Computed values

Crystal	Symmetry	Case	Method	Remark	Result
V2TiBaO8	P-3m1, trigonal	-	r²SCAN	doubtful	hole mass (harmonic mean over directions) 2.172 m_e
GaZnSr	Imm2, orthorhombic	neutral argon interstitial defect (Ar_i), 24-atom host supercell, chemical potentials taken from the elemental phases	r2SCAN+SOC	doubtful: it includes the strain energy of another functional's geometry	formation energy 3.7 eV
ordered Hf0.5Ti0.5NiSi4	P1, triclinic	neutral nickel vacancy (V_Ni) (5-fold site), 36-atom host supercell, chemical potentials taken from the elemental phases	HSE	doubtful: it includes the strain energy of another functional's geometry	formation energy 1.5 eV
Ni6CrSb	P4/mmm, tetragonal	neutral nickel vacancy (V_Ni) (next to 4 Cr and 8 Ni), 32-atom simulation cell	r²SCAN	-	density of states within about 0.4 eV of the Fermi level 0.952 states/eV per atom; spin polarisation near the Fermi level 35.36 %; net spin moment of the cell 10.87 μB; largest spin moment on one atom 2.673 μB
HfAu2	I4/mmm	neutral Au-on-Hf antisite, 27-atom cell, Hf-rich	GGA-PBEsol	-	formation energy 2.4 eV
IrTi2	I4/mmm, tetragonal	neutral iridium vacancy (V_Ir), 27-atom simulation cell, Ir-rich chemical potentials	MS-PBEl	doubtful: it includes the strain energy of another functional's geometry	formation energy 2.9 eV
Ga2CaSiN4	I-42m, tetragonal	(100)-oriented surface, t_film = 4.9 Å	r²SCAN	-	surface energy 2.1 J/m2
Sn4Ni2Co	C2/m, monoclinic	(110)-oriented surface, t_film = 11.3 Å	r²SCAN	-	density of states within about 0.2 eV of the Fermi level 0.605 states/eV per atom